Crystal & System & Theory & Remark & Binding energy E$_{b}$ of the oxygen 1s level with respect to the vacuum level of the surface without adsorbates (calibrated to one measured line) [eV] & ΔE$_{B}$(O 1s) relative to the substrate line [eV] \\
\hline
hydroxylated m-HfO$_{2}$(001) at a bridging OH coverage of 7.6 nm⁻² & surface O atom (bonded to 2 Hf, and to Hf of the adsorbate; 0.1 Å below the adsorbate-free surface's top heavy atom) beside the adsorbed product of the step O-H* + (O)2HfCl2* → (O)3HfCl* + HCl (earlier: HfCl4 binds at O-H and loses Cl as HCl, then the grafted group loses Cl as HCl to another O-H), coverage 0.95 per nm² & PBEsol ΔSCF on r2SCAN+rVV10 geometries & its lab check passed, but had no case like this; the product may have lower forms & 535.06 & -0.35 \\